ferroelectric LiTaO$_3$, gold at the lithium position ($\mathrm{Au_{Li}}$) | r²SCAN (remark: this charge state isn't settled) | Bader charge of the Au atom (defect charge +2): 1.20 e